DFT results

When gaseous TiCl(OH)3⁻ (doublet, anion of: chlorotrihydroxotitanium) is calculated with ωB97X-D3(BJ), the largest O–Ti–O bond angle is 117 degrees.